Calculated properties

Task: estimate the PBEsol result for CuNiWTi [P4mm].
Answer: elastic tensor component C<sub>44</sub> 121.5 GPa, maximum site-projected spin moment 0.000 μ_B and VRH Poisson's ratio 0.331

Q: What does PBEsol give for AgAlO2 [I-42d]?
A: The elastic tensor component C<sub>44</sub> is 8.17 GPa, the VRH Poisson's ratio is 0.441, the aggregate compressional wave velocity V<sub>P</sub> is 5.176 km s⁻¹, the shear sound speed (polycrystalline) is 1.682 km s⁻¹ and the Θ<sub>D</sub> (elastic) is 245.4 K.

Task: estimate the PBEsol result for AuBa<sub>2</sub>O<sub>2</sub>Cl [R-3m].
Answer: elastic tensor component C<sub>44</sub> 11.91 GPa, VRH Poisson's ratio 0.363, aggregate compressional wave velocity V<sub>P</sub> 3.334 km s⁻¹, shear sound speed (polycrystalline) 1.545 km s⁻¹ and Θ<sub>D</sub> (elastic) 176.8 K

Q: What does PET-MAD-S 1.6 (machine-learned potential) give for Ir<sub>2</sub>VNb<sub>4</sub>Zr [P-4m2]?
A: The elastic tensor component C<sub>44</sub> is 54.30 GPa, the frequency of the highest optical mode at Γ in the computed cell is 292.3 1/cm, the energy relative to the composition-weighted average of ZrNb<sub>5</sub>Ir<sub>2</sub> and ZrV<sub>5</sub>Ir<sub>2</sub> in their P-4m2 forms is 16.03 meV per atom, the VRH Poisson's ratio is 0.327, the aggregate compressional wave velocity V<sub>P</sub> is 4.925 km s⁻¹ and the shear sound speed (polycrystalline) is 2.499 km s⁻¹.

Task: estimate the PBEsol result for AgAuCaSr [F-43m].
Answer: elastic tensor component C<sub>44</sub> 19.09 GPa, VRH Poisson's ratio 0.322, aggregate compressional wave velocity V<sub>P</sub> 3.092 km s⁻¹, shear sound speed (polycrystalline) 1.586 km s⁻¹ and Θ<sub>D</sub> (elastic) 180.0 K

Q: What does MACE-MPA-0 (machine-learned potential) give for ordered Zr<sub>0.5</sub>Ti<sub>1.5</sub>Mn [P4/mmm]?
A: The elastic tensor component C<sub>44</sub> is 42.91 GPa and the VRH Poisson's ratio is 0.340.

Q: What does EAM (force field) give for CuAgCo<sub>2</sub> [R-3m]?
A: The elastic tensor component C<sub>44</sub> is 40.12 GPa, the VRH Poisson's ratio is 0.358, the aggregate compressional wave velocity V<sub>P</sub> is 4.652 km s⁻¹, the shear sound speed (polycrystalline) is 2.189 km s⁻¹ and the Θ<sub>D</sub> (elastic) is 311.6 K.

Task: estimate the MACE-MPA-0 (machine-learned potential) result for CdMn<sub>3</sub>Ge<sub>2</sub> [P6/mmm] (remark: doubtful: it relaxed to a cell whose proportions differ from the given one's by over 8%).
Answer: elastic tensor component C<sub>44</sub> 54.45 GPa, VRH Poisson's ratio 0.232, aggregate compressional wave velocity V<sub>P</sub> 4.732 km s⁻¹, shear sound speed (polycrystalline) 2.795 km s⁻¹ and Θ<sub>D</sub> (elastic) 359.5 K

Q: What does CHGNet 0.3.0 (machine-learned potential) give for BaMnPtO6 [P312]?
A: The elastic tensor component C<sub>44</sub> is 23.31 GPa, the VRH Poisson's ratio is 0.349, the aggregate compressional wave velocity V<sub>P</sub> is 4.127 km s⁻¹, the shear sound speed (polycrystalline) is 1.990 km s⁻¹ and the Θ<sub>D</sub> (elastic) is 268.4 K.

Task: estimate the PBEsol result for CdSe [P42/mnm].
Answer: elastic tensor component C<sub>44</sub> 10.85 GPa and VRH Poisson's ratio 0.411
Experiment gives CdSe (P63mc) a Poisson's ratio of 0.37.

Q: What does PBEsol give for Ni<sub>2</sub>VSi<sub>3</sub> [P-4m2]?
A: The elastic tensor component C<sub>44</sub> is 66.24 GPa and the VRH Poisson's ratio is 0.319.

Q: What does MACE-MPA-0 (machine-learned potential) give for IrLu<sub>6</sub>Te<sub>2</sub> [P-62m] (remark: doubtful: the cell is unstable against strain in DFT)?
A: The elastic tensor component C<sub>44</sub> is 40.87 GPa, the VRH Poisson's ratio is 0.340, the aggregate compressional wave velocity V<sub>P</sub> is 3.233 km s⁻¹, the shear sound speed (polycrystalline) is 1.590 km s⁻¹ and the Θ<sub>D</sub> (elastic) is 180.3 K.